A F-for-O substitution paired with a Sn-for-Hf substitution (F$_{\mathrm{O}}$–Sn$_{\mathrm{Hf}}$) in monoclinic HfO$_{2}$ (No. 14) was studied in r2SCAN, where its binding energy E$_{b}$ ((F$_{\mathrm{O}}$-Sn$_{\mathrm{Hf}}$)$^{•}$ from F$_{\mathrm{O}}^{•}$ + Sn$_{\mathrm{Hf}}^{×}$, > 0 is attractive) equals 0.08 eV and its binding energy E$_{b}$ ((F$_{\mathrm{O}}$-Sn$_{\mathrm{Hf}}$)′ from F$_{\mathrm{O}}^{•}$ + Sn$_{\mathrm{Hf}}$′′, > 0 is attractive) equals 0.86 eV.